| Formula | Space group | System | Theory | Remark | Result |
|---|---|---|---|---|---|
| polar orthorhombic (Pca21) Hf0.5Zr0.5O2 with Li on 6.25% of the cation sites and compensating vacancies on 4.69% of the O sites | - | stress-free, one quasi-random Hf15Zr15Li2O61 cell | DFT (r2SCAN) | the polar phase is strongly distorted; linear only in small fields | tr(ε^S)/3 (static, relative) 27.8; εaa(0) at fixed strain, a being the long axis 20.7; static dielectric constant along b at fixed strain 25.9; static dielectric constant parallel to the polarization axis c at constant strain 36.9 |
| bare Ag(111) | - | band of the rock of CH3 bonded to N (the highest in wavenumber of 3 such; one mode per cell) at the reacting site after the step SiMe3(NMe2) → SiMe3* + NMe2*, 1.2 nm² cell | DFT-PBEsol | not checked against measurements; the product may have lower forms | infrared band strength per cell for out-of-plane polarisation 0.9 km/mol |
| LaF3(0001) | - | reaction La* + 3 F* + CF3COOH(g) → La vacancy + LaF2(CF3COO)(g) + HF(g) at a top La atom (originally bonded to 9 F), 1.33 nm² cell | ωB97M-V//r2SCAN+rVV10 | r2SCAN+rVV10 missed its lab check on which materials etch | ΔE_rxn per atom removed (overall reaction) 6.19 eV |
| 3C-SiC | No. 216 | Mn_Si, 3C polytype, charge -1, spin 2, about Cs symmetry, nucleus: Mn with 4 C at 2.01 to 2.02 Å, part of the defect and with the most spin | DD-PBE0 on HSE06 geometries | transition-metal guests' couplings missed their lab check; the orbital term is left out, and may be large | isotropic ⁵⁵Mn HFC a_iso -66.5 MHz; axial hyperfine constant b(⁵⁵Mn) (A∥ = A_iso + 2b) 5.05 MHz |
| gaseous SiCl2(NHtBu) | - | name: (tert-butylamido)dichlorosilicon | binary-encounter-Bethe (BEB) theory on G0W0 levels//ωB97X-D3(BJ) | not checked against measurements | electron energy at the ionization cross section maximum 70 eV |
| Hf₂Si₂O₅N₂ in the amorphous state | - | reaction Si-O + NH3 → Si-NH2 + H-O of one molecule with one Si-O bond, at one 1.65 Å bond picked as typical, with the attacked Si bonded to 2 O and 2 N, and the leaving O to 1 Si and 2 Hf at angles of 85° and 133° to the bond, in the product | r2SCAN+rVV10 | a learned potential made the glass; other bonds change too | Si–O distance (attacked atom to leaving atom) 3.15 Å; distance between the attacked Si and the N of the molecule 1.74 Å; distance d(N–H) between the molecule's N and the H being transferred 3.25 Å; distance between the leaving-group oxygen and the transferring hydrogen 0.98 Å |
| ZrN | No. 225 | Bᵢ, most stable, B replaces an N atom and kicks it out, 1 N around B, host N displaced off lattice sites, μ_B from B₂H₆ decomposing to give off H₂ | RPBE on rescaled r2SCAN geometries | not checked against measurements | solution energy E_sol excluding zero-point energy 3.54 eV; solution energy with zero-point vibrational energy (ZPVE) evaluated at the r2SCAN level 3.24 eV |
| polar Pca2₁ phase of ZrO₂ with 3.12 cat.% La and 3.12 cat.% V | - | σ = 0, single SQS configuration, Zr₃₀LaVO₆₄ | r2SCAN+rVV10 | - | mean Born dynamical charge of La 4.38 e; mean Born dynamical charge of Zr 5.40 e; mean Born dynamical charge of V 5.64 e; mean Born dynamical charge of O -2.69 e |
| clean Si(100)-p(2×2) with buckled dimers | - | N atom (in C6H18N3Ti; bonded to 2 C and Ti; one of 2 alike) of the adsorbed product of the step Ti(NMe2)4 → Ti(NMe2)3* + NMe2*, adsorbed at a surface density of 0.85 × 10¹⁴ per cm² | PBEsol ΔSCF on r2SCAN+rVV10 geometries | its lab check passed, but had no case like this; the product may have lower forms | BE(N 1s) relative to E_vac of the surface prior to adsorption (single-line experimental calibration) 403.60 eV |
| alpha-Al₂O₃ | No. 167 | Zn_Al-C_O associate, charge +1, atom: O with 1 C at 1.57 Å, 2 Al at 1.84 to 1.94 Å and 1 Zn at 2.23 Å, 1.6 Å from the defect | r2SCAN ΔSCF | such values missed their lab check | O 1s core-level shift relative to the perfect crystal 1.33 eV; O 1s BE shift due to initial-state effects, relative to the perfect lattice 1.87 eV; final-state relaxation contribution to the O 1s BE shift from the perfect-lattice value -0.54 eV |
| a shorted capacitor of polar (Pca21) Hf0.5Zr0.5O2 (001) between Ti-ended TiN(111) electrodes | - | 8 cation planes thick, ordered alloy, rock-salt TiN strained to fit the film, abrupt single-domain model, polarization counted from cubic fluorite, with Zr in place of all the outermost cations at its top interface, at the top electrode | spin-polarized r2SCAN+rVV10 on geometries relaxed without spin | the same calculation in r2SCAN+rVV10 missed its lab check; electrons in the film probably pin an interface's barrier; includes any change in the interface's bonding | ΔφBn on switching P from pointing toward the electrode to pointing away from it 0.59 eV |
| amorphous Ga2O3 | - | O atom (bonded to 4 Ga; 2.57 Å from the defect) at interstitial H (charge -1; as H on metal; nearest metals Ga at 1.6 Å, Ga at 2.8 Å, Ga at 2.9 Å, Ga at 3.0 Å and Ga at 3.2 Å) | DFT (r2SCAN) | such values missed their lab check; a learned potential made the glass; usually not the lowest form at this charge | ¹⁷O quadrupolar coupling constant C_Q 3.25 MHz; EFG tensor asymmetry 0.20 |